DFT results

With r²SCAN+D3(BJ)-ATM, we obtain for WPd3 in I4/mmm (at 10 GPa) a volume of 14.2 Å³ per atom.